| crystal | system | theory | remark | net Ni growth per cycle at 100 °C [atoms/nm²] | net Ni growth per cycle at 200 °C [atoms/nm²] | net Ni growth per cycle at 300 °C [atoms/nm²] | net Ni growth per cycle at 400 °C [atoms/nm²] |
|---|---|---|---|---|---|---|---|
| thermal ALD of Ni on an Ni(111) substrate with sequential Ni(CH2CHCH2)Cp and HCHO exposures, Ni(CH2CHCH2)Cp first | doses: 10 Pa for 2 s then 100 Pa for 10 s, with 5 s purges | a mean-field microkinetic model on rev-vdW-DF2 (worse than guessing on published processes) | this model missed its lab check; may miss an oxide, with no Hubbard U; the model has no sink for the precursor's carbon, so any that stays limits growth; no growth of Ni, with solid C favoured; that may be false, as this functional puts deposition too far uphill | 0.00 | 0.00 | 0.00 | 0.062 |